DFT results

rSCAN predicts that Sc substituting for Al in C11b Cr2Al (space group I4/mmm) (1 in 9) has a density of states within about 0.4 eV of the Fermi level of 0.741 states/eV per atom.

TASK gives a (110)-oriented slab of Ti3Te4 (about 7 Å thick, with S for the outermost Te) a net moment of 0.57 μB/atom.

vdW-DF2 predicts that the neutral point defect As_{Co} in CoHfYAs2 (space group P63mc, #186) (30-atom cell) (remark: doubtful: the moment doesn't fit the electron count, so bands are partly filled on this k-mesh) has a net spin moment of the cell of 0.962 μB and a largest spin moment on one atom of 0.423 μB.

r²SCAN+rVV10 gives the neutral point defect Mo_{Ti} in RuMoTi2 (space group P4/mmm, #123) (32-atom cell) a density of states within about 0.4 eV of the Fermi level of 0.759 states/eV per atom.

GGA-PBEsol gives CuLaCa2 (space group P4mm, #99) an elastic constant C13 of 18.68 GPa, an elastic constant C33 of 36.68 GPa, an elastic constant C44 of 16.95 GPa, a Poisson's ratio (Hill average) of 0.263, a longitudinal speed of sound in a polycrystal of 3.528 km/s and a transverse speed of sound in a polycrystal of 2.001 km/s.

r²SCAN predicts that the (1 0 0) facet of Co3Ti (space group I4/mmm, #139) (7.1 Å film) (remark: doubtful) has a work function of 4.05 eV.

optB88-vdW gives the (1 0 0) facet of Pd2LaMg2 (space group I4/mmm, #139) (6.2 Å film) (remark: doubtful) a density of states within about 0.2 eV of the Fermi level of 0.367 states/eV per atom.

PET-MAD-S 1.6 (machine-learned potential) gives Al3Ag7 (space group P-1, #2) a volume of 16.6 Å³/atom.